Within rev-vdW-DF2, I(ads) on Ru(0001) predosed with Cl to 6.9 atoms per nm² (1.02 nm² cell) is found to have a shortest adsorbate-to-substrate I–Ru bond distance of 2.67 Å.